Calculated properties

NiCoFe2Se8 (nickel cobalt iron selenide) in P2 | r2SCAN+rVV10 | cell volume per atom: 17.0 Å^3/atom